DFT results

- rhombohedral tetracesium lead hexabromide, Au$_{Pb}$, 1-in-4 replacement: PBEsol+D3 (remark: doubtful: it includes the strain energy of another functional's geometry) substitutional energy 3.47 eV
- Hf$_2$TiS$_2$Se$_4$ in P$\bar{3}$m1, vanadium-for-hafnium substitution, 1-in-8 replacement: rVV10 substitutional energy 2.10 eV
- ordered TaW$_{0.5}$Mo$_{0.5}$Se$_4$ in P$\bar{6}$m2, P$_{Se}$ (site 2 of 4), 1-in-32 replacement: MACE-MPA-0 (machine-learned potential) (remark: doubtful: it includes the strain energy of another functional's geometry) substitutional energy 1.01 eV
- Hf$_2$Ni$_2$Si$_3$ in P2$_1$/m, Ge$_{Si}$ (3-fold site), 1-in-12 replacement: r2SCAN meta-GGA substitutional energy 0.52 eV
- Cr3Si-type trimolybdenum silicide, Al$_{Mo}$, 1-in-24 replacement: HSE06 hybrid DFT substitutional energy 0.86 eV
- Ta$_2$VFe$_3$ in R$\bar{3}$m, W$_{V}$, 1-in-4 replacement: SOGGA (remark: doubtful: it includes the strain energy of another functional's geometry) substitutional energy 0.74 eV
- SnSi$_2$Ge$_3$ in P2$_1$, Bi$_{Sn}$, 1-in-4 replacement: r2SCAN meta-GGA (remark: doubtful) substitutional energy 1.04 eV
- CZTSe in I$\bar{4}$2m, Bi$_{Se}$, 1-in-16 replacement: r2SCAN meta-GGA (remark: doubtful) substitutional energy 1.80 eV
- ordered MgSe$_{0.5}$Te$_{0.5}$ in P4/mmm, Sb$_{Te}$, 1-in-8 replacement: GGA-PBEsol substitutional energy 2.01 eV
- hafnium disilicide in C2/c, Sn$_{Si}$ (next to 4 Hf and 4 Si), 1-in-20 replacement: r2SCAN meta-GGA substitutional energy 0.90 eV
- HfCoPdIn in F$\bar{4}$3m, Cu$_{Pd}$, 1-in-8 replacement: GGA-PBEsol substitutional energy 0.95 eV
- Cr3Si-type Nb$_3$Rh, Mo$_{Rh}$, 1-in-8 replacement: OFR2 (remark: doubtful: it includes the strain energy of another functional's geometry) substitutional energy 1.08 eV